First-principles data

r2SCAN run on AlB2-type BaGa2 finished: bulk modulus = 41 GPa